{"formula": "Rb3Er(PO4)2", "sg": "P-3m1", "case": "(0001) surface, terminated by half a layer of Rb over O", "xc": "r²SCAN", "isotropic surface stress f (tensile positive) [N/m]": 0.4}
{"formula": "ThPS", "sg": "P4/nmm", "case": "(101) surface, ending in S over P", "xc": "r²SCAN", "isotropic surface stress f (tensile positive) [N/m]": 1.2}
{"formula": "TlAgS", "sg": "Pnma", "case": "(100) surface, terminated by half a layer of Tl over S", "xc": "r²SCAN", "isotropic surface stress f (tensile positive) [N/m]": 0.2}
{"formula": "tetragonal tungsten bronze Ba3Ta5O15", "case": "(100) surface, terminated by O (out of TaO2) over TaO (out of TaO2) and Ba", "xc": "r²SCAN", "isotropic surface stress f (tensile positive) [N/m]": 0.3}
{"formula": "antifluorite magnesium germanide", "sg": "Fm-3m", "case": "(110) surface, terminated by Mg2Ge over Mg2Ge", "xc": "r²SCAN", "isotropic surface stress f (tensile positive) [N/m]": 0.4}
{"formula": "Mg2MnTi3S8", "sg": "R-3m", "case": "(0001) surface, ending in half a plane of Mn over Mg", "xc": "r²SCAN", "isotropic surface stress f (tensile positive) [N/m]": 1.2}
{"formula": "YVOSe2", "sg": "C2/m", "case": "(001) surface, terminated by half a layer of V over Se", "xc": "r²SCAN", "isotropic surface stress f (tensile positive) [N/m]": 1.3}
{"formula": "Nb3Ir", "sg": "Pm-3n", "case": "(100) surface, ending in half a plane of Nb over Nb2Ir", "xc": "r²SCAN", "isotropic surface stress f (tensile positive) [N/m]": 3.0}
{"formula": "Heusler ScNi2Sn", "sg": "Fm-3m", "case": "(110) surface, terminated by ScNi2Sn over ScNi2Sn", "xc": "r²SCAN", "isotropic surface stress f (tensile positive) [N/m]": 2.4}
{"formula": "SrIrTeO6", "sg": "P312", "case": "(0001) surface, ending in half a plane of Sr over 3 O", "xc": "r²SCAN", "isotropic surface stress f (tensile positive) [N/m]": -1.0}
{"formula": "MnOF2", "sg": "P2_1/c", "case": "(11-1) surface, terminated by F over F and MnF", "xc": "r²SCAN", "isotropic surface stress f (tensile positive) [N/m]": 1.5}
{"formula": "BaGdO2", "sg": "R-3m", "case": "(0001) surface, ending in half a plane of Ba over O", "xc": "r²SCAN", "isotropic surface stress f (tensile positive) [N/m]": 0.8}
{"formula": "Sc4As3Te", "sg": "P63/mmc", "case": "(10-10) surface, ending in Sc2As2Te over Sc4As2", "xc": "r²SCAN", "isotropic surface stress f (tensile positive) [N/m]": -0.2}
{"formula": "Pd2B", "sg": "Pnnm", "case": "(100) surface, terminated by half a layer of Pd over B, 2 Pd and B", "xc": "r²SCAN", "isotropic surface stress f (tensile positive) [N/m]": 1.4}
{"formula": "La2Cu2O5", "sg": "Pbam", "case": "(010) surface, terminated by O over La", "xc": "r²SCAN", "isotropic surface stress f (tensile positive) [N/m]": 0.4}
{"formula": "In4As3Te", "sg": "I-42m", "case": "(102) surface, terminated by In over In2As3Te", "xc": "r2SCAN+rVV10", "isotropic surface stress f (tensile positive) [N/m]": 1.0}
{"formula": "MgZn2S3", "sg": "Cmc2_1", "case": "(100) surface, terminated by ZnS over MgS", "xc": "r²SCAN", "isotropic surface stress f (tensile positive) [N/m]": -0.1}
{"formula": "Sc3Sb2Se", "sg": "Immm", "case": "(011) surface, terminated by half a layer of Se over Sc", "xc": "r²SCAN", "isotropic surface stress f (tensile positive) [N/m]": -0.4}
{"formula": "carbon dioxide (CO2)", "sg": "P4_2/mnm", "case": "(101) surface, terminated by O over C", "xc": "r2SCAN+rVV10", "isotropic surface stress f (tensile positive) [N/m]": 0.0}
{"formula": "Hf2NbIn", "sg": "P4/mmm", "case": "(100) surface, ending in half a plane of Hf over NbIn", "xc": "r²SCAN", "isotropic surface stress f (tensile positive) [N/m]": 1.1}
{"formula": "LiNb10O18", "sg": "P2_1/c", "case": "(010) surface, terminated by half a layer of O over Nb, 2 Nb, 2 Nb, LiO8, 2 Nb, 2 Nb, Nb, 10 O and Nb", "xc": "r²SCAN", "isotropic surface stress f (tensile positive) [N/m]": -0.4}
{"formula": "ZnBeSe2", "sg": "Pna2_1", "case": "(010) surface, terminated by Se over ZnBe, pattern: 1 of 2 that end so", "xc": "r²SCAN", "isotropic surface stress f (tensile positive) [N/m]": 0.3}
{"formula": "W5Ge3", "sg": "I4/mcm", "case": "(100) surface, terminated by W over Ge", "xc": "r²SCAN", "isotropic surface stress f (tensile positive) [N/m]": 2.8}
{"formula": "Cr2C", "sg": "Pbcn", "case": "(010) surface, ending in C over 2 Cr", "xc": "r²SCAN", "isotropic surface stress f (tensile positive) [N/m]": 0.2}